## monoclinic Zr₂TiN₃ (space group P2/m)
PET-OMAD-S (machine-learned potential) results
formation energy: -1.92 eV/atom

## ZnTe (zinc telluride)
DFT (LDA) results
highest zone-centre vibration of the computed cell: 190.8 cm⁻¹

## monoclinic CdZn₂SSe₂ (space group Cm), (010) surface plane, 8.1 Å thick layer
PET-OMAD-S (machine-learned potential) results
surface energy: 0.37 J/m2

## zinc-blende BP (space group F-43m), (110) surface, 14.4 Å film
PBE+D3(BJ) results
electron affinity: 5.14 eV

## rhombohedral Zn₂SSe (space group R3m), neutral Va_Zn defect (next to 3 S and 1 Se), 28 atoms per supercell, pure elements as reference
DFT (LDA) results
remark: doubtful: it includes the strain energy of another functional's geometry
formation energy: 3.78 eV

## orthorhombic TiPtSi₂ (space group Pmn2₁), (100) surface plane, 6.1 Å thick layer
DFT-PBE results
surface energy: 1.08 J/m2

## GaN (gallium mononitride), (101̄0) surface plane, 8.3 Å thick layer
DFT-PBE results
remark: doubtful: it includes the strain energy of another functional's geometry
surface energy: 1.92 J/m2

## CSi2 (space group Imma), (110) surface, 11.3 Å film
DFT-PBEsol results
work function: 4.72 eV